DFT results

## bare θ-TaN(0001), ending in Ta, ordered monolayer of the thiol C18H38S (R-SH → RS* + ½ H2, R = octadecyl), 5.38 molecules per nm², 2 per cell
BEEF-vdW on rev-vdW-DF2 geometries results
remark: not checked against measurements; the uncoated surface has a lower, rebuilt form
reaction energy per molecule (from the uncoated surface and the gas, negative if favourable): -3.30 eV

## amorphous phase of In-Ga-Zn-O with 2:1:2 cation stoichiometry, O atom (of a hydroxyl; neighbours Zn at 1.98 Å (which has 4 O), In at 2.31 Å (5 O), In at 2.49 Å (5 O); H at 0.978 Å; 0.98 Å from the defect) at interstitial H (charge -1; as a hydroxyl; nearest metals Zn at 2.4 Å, In at 2.5 Å, Zn at 2.7 Å, In at 2.9 Å and In at 3.0 Å)
HSE06 on r2SCAN geometries results
remark: such values missed their lab check; a learned potential made the glass; it may ionize in a larger cell; metals trap two of the electrons, and in HSE06 such forms are almost never as stable as charge +1
quadrupole coupling C_Q of ¹⁷O: -5.25 MHz
field-gradient asymmetry η: 0.20

## Al-terminated Ni2Al3(10-11) with an adsorbed H atom
rev-vdW-DF2 results
net Bader charge on the adsorbate: -0.72 e
work function change on adsorption (one adsorbate per 1.21 nm²): 0.18 eV
highest harmonic wavenumber of the adsorbate: 1731 cm-1

## bare hexagonal La2O3(0001), O atom (in C5H7O2; bonded to C, and to 2 La of the surface) of reacted acetylacetone (enol) (split into C5H7O2 (on La) and H (on O)), coverage 0.83 per nm²
HSE06 ΔSCF on r2SCAN+rVV10 geometries results
remark: its lab check passed, but had no case like this; the substrate's O line converged slowly; other products may be lower; a little less sure, as it converged slowly
core-level O 1s binding-energy shift (relative to the substrate's own line): 3.03 eV